Simulation summary

At the optB88-vdW level, a Nb atom occupying a Ta lattice site (Nb_Ta) in TaSn3S7Se [P3m1, #156] (1 in 4) shows a density of states within about 0.4 eV of the Fermi level of 0.205 states/eV per atom.